Q: What does TASK on r2SCAN geometries give for Zn2SnO4 (P4122) with Mo on 12.5% of the Sn sites (1.5×10²¹ cm⁻³) (periodic array of neutral dopants, at the undoped r2SCAN lattice, no spin-orbit coupling) (remark: not checked against measurements)?
A: The computed centre of the second-lowest majority-spin Mo d defect level in the gap relative to the valence-band edge is 2.78 eV, the computed bottom of the second-lowest majority-spin Mo d level in the gap (above the valence band edge) is 2.75 eV, the computed top of the second-lowest majority-spin Mo d level in the gap (above the valence band edge) is 2.80 eV, the filling of the second-lowest majority-spin Mo d level in the gap is 0.0 % and the share on Mo of the second-lowest majority-spin Mo d level in the gap is 76 %.